Simulation summary

## Au2Pd3Sn2 (C2/m, No. 12)
r2SCAN+SOC results
density of states within about 0.4 eV of the Fermi level: 0.341 states/eV per atom

## ScVSb (Pnma, No. 62)
HISS results
density of states within about 0.4 eV of the Fermi level: 0.386 states/eV per atom

## IrPt7 (Fm-3m, No. 225)
DFT-HSE06 results
density of states within about 0.4 eV of the Fermi level: 1.186 states/eV per atom

## Ag9In5 (P3m1, No. 156), In-site Cd (site 4 of 5), 6.67% Cd
SOGGA results
density of states within about 0.4 eV of the Fermi level: 0.331 states/eV per atom

## La2BiO2 (I4/mmm, No. 139), Bi-site Y, 1 in 5
r2SCAN+D3(BJ) results
density of states within about 0.4 eV of the Fermi level: 0.196 states/eV per atom

## Ag3TeS3 (P21/m)
DFT (LDA) results
density of states within about 0.4 eV of the Fermi level: 0.239 states/eV per atom

## CsCl-type cobalt monosilicide (Pm-3m, No. 221), Co-site Ti, 12.5% Ti
DFT-r2SCAN results
remark: doubtful
density of states within about 0.4 eV of the Fermi level: 0.447 states/eV per atom
spin polarisation near the Fermi level: -8.26 %
net spin moment of the cell: 3.618 μB
largest spin moment on one atom: 0.947 μB

## WTi2VC4 (P-1), Zr substituting for W, 1 in 4
DFT-r2SCAN results
density of states within about 0.4 eV of the Fermi level: 0.369 states/eV per atom

## Y5PdAl4 (P4/mmm)
HISS results
density of states within about 0.4 eV of the Fermi level: 0.344 states/eV per atom

## YCuP (P6_3/mmc, No. 194), neutral antisite Cu on the P sublattice, 24-atom cell
DFT-r2SCAN results
density of states within about 0.4 eV of the Fermi level: 0.539 states/eV per atom

## TiZnGa (P-6m2, No. 187), neutral antisite Ga on the Zn sublattice, 36-atom cell
r2SCAN+SOC results
density of states within about 0.4 eV of the Fermi level: 0.430 states/eV per atom

## V2HfTa2C5 (R3m), N substituting for C (next to 3 Hf and 3 Ta), 1 in 20
r2SCAN+SOC results
density of states within about 0.4 eV of the Fermi level: 0.377 states/eV per atom

## NbWSiC3 (P3m1, No. 156), neutral antisite Nb on the Si sublattice, 24-atom cell
r2SCAN-L results
remark: doubtful: the average over energy may be far from the value at the Fermi level itself, and can even change the other way
density of states within about 0.4 eV of the Fermi level: 0.413 states/eV per atom

## Ca2Ag6Zn (P-3m1, No. 164), Ag-site Cu, 1 in 18
DFT-HSE06 results
density of states within about 0.4 eV of the Fermi level: 0.296 states/eV per atom

## NpPd3 (Pm-3m, No. 221), Pd-site Zn, 1 in 24
DFT-HSE06 results
density of states within about 0.4 eV of the Fermi level: 0.206 states/eV per atom
net spin moment of the cell: 0.000 μB
largest spin moment on one atom: 3.648 μB

## WAl12 (Im-3, No. 204), W-site Ge, 1 in 4
DFT-PBEsol results
density of states within about 0.4 eV of the Fermi level: 0.327 states/eV per atom

## Ta2Nb2N5 (Cm, No. 8)
DFT-r2SCAN results
density of states within about 0.4 eV of the Fermi level: 0.199 states/eV per atom
energy of mixing from Ta4N5 and Nb4N5 in the I4/m structure: -12.29 meV/atom

## HfZrCTe (P-3m1, No. 164), neutral C vacancy (next to 6 Zr), 32-atom cell
DFT-HSE06 results
density of states within about 0.4 eV of the Fermi level: 0.301 states/eV per atom

## Mg4AlSn (P4/mmm, No. 123), Al-site Zn, 1 in 4
DFT-HSE06 results
density of states within about 0.4 eV of the Fermi level: 0.278 states/eV per atom

## ZrMo2VS8 (Imm2, No. 44), Mo-site Sc, 1 in 4
r2SCAN+D3(BJ) results
density of states within about 0.4 eV of the Fermi level: 0.392 states/eV per atom
spin polarisation near the Fermi level: 20.35 %
net spin moment of the cell: 3.559 μB
largest spin moment on one atom: 1.045 μB

## CuAl2O4 (copper aluminate) (I4_1/amd, No. 141), Al-site C, 1 in 8
DFT-PBEsol results
density of states within about 0.4 eV of the Fermi level: 0.331 states/eV per atom
spin polarisation near the Fermi level: -67.47 %
net spin moment of the cell: 3 μB
largest spin moment on one atom: 0.549 μB

## ScPd5Sb (P4/mmm, No. 123), neutral antisite Sc on the Pd sublattice (10-fold site), 28-atom cell
DFT-r2SCAN results
density of states within about 0.4 eV of the Fermi level: 0.286 states/eV per atom

## Ti2NbCN2 (I4mm, No. 107), neutral Ti vacancy (next to 1 C and 5 N), 54-atom cell
DFT-PBEsol results
density of states within about 0.4 eV of the Fermi level: 0.328 states/eV per atom

## Ti7TaC4 (R3m, No. 160), Ta-site W, 1 in 4
DFT-r2SCAN results
density of states within about 0.4 eV of the Fermi level: 0.560 states/eV per atom